DFT results

compound  case  method  remark  N–H distance in the transition state, breaking bond [Å]  imaginary frequency of the transition state (magnitude, rigid slab) [1/cm]  Bader charge on the adsorbate in the transition state (net) [e]  zero-point energy correction to the forward activation energy [eV]
NH3* → NH2* + H* on Rh(111) already carrying 11.9 × 10¹⁴ O adatoms/cm²  surface cell area 1.01 nm²  rev-vdW-DF2  -  1.82  442  -0.08  -0.28
the reaction N2H4* → NH2NH* + H* on Ru(10-15) precovered with 5.9 C2H5 per nm²  1.35 nm² cell  rev-vdW-DF2  the layer has a lower arrangement that the search missed; the barrier may be too high, as the path starts above the reactants' lowest state; the search may have missed a lower arrangement of the layer  1.37  1128  -0.15  -0.19
the reaction N2H4* → NH2NH* + H* on Ir(111) precovered with 1.9 hfac per nm²  1.61 nm² cell, hfac: hexafluoroacetylacetonate  rev-vdW-DF2  the barrier may be too high, as the path starts above the reactants' lowest state  1.56  887  0.13  -0.23